{"compound": "C4 Ge1 Si6 Sn1", "space_group": "P1, triclinic", "method": "LDA", "remark": "doubtful: the cell and its end members may not have kept one structure", "excess enthalpy over a mechanical mixture of P21 Si₃C₂Ge and P21 Si₃C₂Sn [meV atom⁻¹]": 14.96}